Simulation summary

PET-MAD run on LaCuGeO (space group P4/nmm), (102) surface finished: E_ads(NH3, molecular) (MLIP energies and geometries) = -0.77 eV
PET-MAD run on Sr4Zn2Ge (space group Pnma), (010) surface finished: E_ads(NH3, molecular) (MLIP energies and geometries) = -0.82 eV
PET-MAD run on SrCuGe (space group P6_3/mmc), (10-12) facet finished: E_ads(NH3, molecular) (MLIP energies and geometries) = -0.66 eV